DFT results

Q: What does DFT-PBEsol give for ScLiGa₂ (space group No. 166) (using the ScCuGa₂ cell parameters)?
A: The ab-plane ρ × λ is 15.53 10⁻¹⁶ Ω m² and the bulk resistivity × MFP, c direction is 13.73 10⁻¹⁶ Ω m².

Task: estimate the DFT-PBEsol result for Lu₂N (space group No. 166) (using the Sc₂N cell parameters).
Answer: ab-plane ρ × λ 9.660 10⁻¹⁶ Ω m² and bulk resistivity × MFP, c direction 25.82 10⁻¹⁶ Ω m²

Task: estimate the DFT-PBEsol result for Mg₂Pd₃Sb (space group No. 164).
Answer: ab-plane ρ × λ 11.54 10⁻¹⁶ Ω m², bulk resistivity × MFP, c direction 12.30 10⁻¹⁶ Ω m², Poisson's ratio from the Hill-averaged bulk and shear moduli 0.355, longitudinal sound velocity v_l (polycrystalline) 4.477 km s⁻¹, shear sound speed (polycrystalline) 2.125 km s⁻¹ and Debye temperature from elastic wave velocities 280.5 K

Task: estimate the DFT-PBEsol result for Sr2CuGa (space group R3m).
Answer: ab-plane ρ × λ 22.49 10⁻¹⁶ Ω m², bulk resistivity × MFP, c direction 23.45 10⁻¹⁶ Ω m², Poisson's ratio from the Hill-averaged bulk and shear moduli 0.312, longitudinal sound velocity v_l (polycrystalline) 2.929 km s⁻¹, shear sound speed (polycrystalline) 1.531 km s⁻¹ and Debye temperature from elastic wave velocities 160.8 K

Task: estimate the DFT-PBEsol result for CaLa₃ (space group No. 187).
Answer: ab-plane ρ × λ 12.51 10⁻¹⁶ Ω m², bulk resistivity × MFP, c direction 44.87 10⁻¹⁶ Ω m², Poisson's ratio from the Hill-averaged bulk and shear moduli 0.283, longitudinal sound velocity v_l (polycrystalline) 2.831 km s⁻¹, shear sound speed (polycrystalline) 1.557 km s⁻¹ and Debye temperature from elastic wave velocities 156.7 K

Q: What does DFT-PBEsol give for MgAuZn₂ (space group No. 139) (using the MgPdZn₂ cell parameters)?
A: The ab-plane ρ × λ is 9.020 10⁻¹⁶ Ω m² and the bulk resistivity × MFP, c direction is 8.599 10⁻¹⁶ Ω m².

Task: estimate the DFT-r2SCAN result for TaAu₃ (space group No. 123).
Answer: ab-plane ρ × λ 7.729 10⁻¹⁶ Ω m² and bulk resistivity × MFP, c direction 13.74 10⁻¹⁶ Ω m²

Task: estimate the DFT-r2SCAN result for ScPt₂Sn (space group No. 139).
Answer: ab-plane ρ × λ 10.76 10⁻¹⁶ Ω m² and bulk resistivity × MFP, c direction 9.829 10⁻¹⁶ Ω m²

Task: estimate the DFT-r2SCAN result for LaLuS2 (space group R-3m).
Answer: ab-plane ρ × λ 14.41 10⁻¹⁶ Ω m² and bulk resistivity × MFP, c direction 16.65 10⁻¹⁶ Ω m²

Task: estimate the DFT-PBEsol result for Ga₂AlP₂As (space group No. 164).
Answer: ab-plane ρ × λ 10.79 10⁻¹⁶ Ω m², bulk resistivity × MFP, c direction 10.44 10⁻¹⁶ Ω m², Poisson's ratio from the Hill-averaged bulk and shear moduli 0.324, longitudinal sound velocity v_l (polycrystalline) 5.429 km s⁻¹, shear sound speed (polycrystalline) 2.770 km s⁻¹ and Debye temperature from elastic wave velocities 359.0 K

Task: estimate the DFT-PBEsol result for PtRhAl2 (space group I-4m2) (on the lattice of PtNiAl2).
Answer: ab-plane ρ × λ 9.363 10⁻¹⁶ Ω m² and bulk resistivity × MFP, c direction 10.40 10⁻¹⁶ Ω m²

Task: estimate the DFT-PBEsol result for BaMgPt₂Zn (space group No. 119).
Answer: ab-plane ρ × λ 20.62 10⁻¹⁶ Ω m², bulk resistivity × MFP, c direction 18.64 10⁻¹⁶ Ω m², Poisson's ratio from the Hill-averaged bulk and shear moduli 0.345, longitudinal sound velocity v_l (polycrystalline) 3.489 km s⁻¹, shear sound speed (polycrystalline) 1.696 km s⁻¹ and Debye temperature from elastic wave velocities 205.3 K